formula  symmetry  case  theory  density of states within about 0.4 eV of the Fermi level [states/eV per atom]
HfCoIn5  P4/mmm, tetragonal  cadmium substitutional on indium (Cd_In) (12-fold site), 1 in 20  r2SCAN+rVV10+SOC  0.407